Computed values

compound  symmetry  case  functional  near-Fermi-level density of states (DOS, window half-width ≈ 0.2 eV) [states/eV per atom]
GaRu2V2  Cmcm, #63  (110) face, 11.9 Å thick layer  DFT-r2SCAN  0.643